compound; space group; functional; formation energy [eV/atom]
ScCmO3; Pnma; r2SCAN; -3.7